TiGe (space group Cmcm), (001) surface, 5.5 Å film by r2SCAN meta-GGA => density of electronic states g(E) within roughly 0.2 eV on either side of the Fermi level 0.374 states/eV per atom
CaZn2Sb2 (space group Amm2, orthorhombic) by optPBE-vdW => density of electronic states g(E) within roughly 0.2 eV on either side of the Fermi level 0.109 states/eV per atom
Ti3Cu2Ga (space group P4/mmm, tetragonal) by r2SCAN meta-GGA => density of electronic states g(E) within roughly 0.2 eV on either side of the Fermi level 0.978 states/eV per atom
La2Ni3Si2 (space group C2/m), (100) surface, 9.5 Å film by r2SCAN meta-GGA => density of electronic states g(E) within roughly 0.2 eV on either side of the Fermi level 0.661 states/eV per atom